Computed values

Q: What does r2SCAN ΔSCF on r2SCAN+rVV10 geometries give for a surface O atom (bonded to 2 Hf, and to Hf of the adsorbate; 2.2 Å below the adsorbate-free surface's top heavy atom) beside the adsorbed product of the step O-H* + O-Hf(NMe2)3* → (O)2Hf(NMe2)2* + HNMe2 (earlier: Hf(NMe2)4 binds at O-H and loses NMe2 as HNMe2) on amorphous HfO₂ surface at a coverage of 6.7 OH per nm² (adsorbed at an areal density of 0.84/nm²) (remark: its lab check passed, but had no case like this; one small patch, and a learned potential made the glass; the product may have lower forms)?
A: The binding energy Eb of the oxygen 1s level with respect to the vacuum level of the surface without adsorbates (calibrated to one measured line) is 534.23 eV, the O 1s CLS relative to the substrate component is -0.12 eV, the O 1s BE shift from the substrate line (initial-state part only) is -0.25 eV and the final-state (screening) contribution to the O 1s binding energy shift from the substrate line is 0.13 eV.